First-principles data

[DFT-HSE06] AgSeCl (C2/m): computed E_gap = 0.00 eV
[DFT-r2SCAN] Na3(SeO4)F (P-43m): computed E_gap = 4.90 eV
[r2SCAN+rVV10] Cs2SrThSe4 (P2/m): computed E_gap = 2.21 eV
[DFT-HSE06] Mg5AgO6 (C2/m): computed E_gap = 2.10 eV